DFT results

r2SCAN meta-GGA run on cubic SiC (F-43m), pulled along [100] under a steady isostatic pressure of 4 GPa, otherwise free to deform, stress and strain zeroed after pressurization finished: smallest Christoffel matrix eigenvalue ρv² over all directions at 30% tensile strain = 18.0 GPa
LAK on r2SCAN geometries run on amorphous Ga-Zn oxide (Ga:Zn = 5:1), Ga atom (bonded to 5 O; 4.00 Å from the defect) at an O vacancy (charge 0; the missing O was bonded to 3 Ga; nearest metals Ga at 1.5 Å, Ga at 1.6 Å, Ga at 2.1 Å, Ga at 3.6 Å and Ga at 3.7 Å) (remark: such values missed their lab check; a learned potential made the glass) finished: ⁷¹Ga quadrupolar coupling constant C_Q = 12.7 MHz
HSE06 on r2SCAN geometries run on amorphous Ga-Zn oxide (Ga:Zn = 1:1), O atom (bonded to 1 Ga and 3 Zn; 2.82 Å from the defect) at an O vacancy holding two H (charge 0; as two H on metals; the missing O was bonded to 2 Ga and 1 Zn; nearest metals Ga at 1.8 Å, Zn at 2.0 Å, Zn at 3.0 Å, Zn at 3.1 Å and Ga at 3.2 Å) (remark: such values missed their lab check; a learned potential made the glass; includes a lasting rearrangement of the glass) finished: ¹⁷O quadrupole coupling constant (C_Q) = -2.96 MHz
HSE06 hybrid DFT run on Zr on Pt's site in free-standing monolayer 1T-PtSe2 (remark: a hybrid suits the metal reservoir poorly; not checked against measurements) finished: formation energy when neutral (from hcp Zr and fcc Pt) = -2.56 eV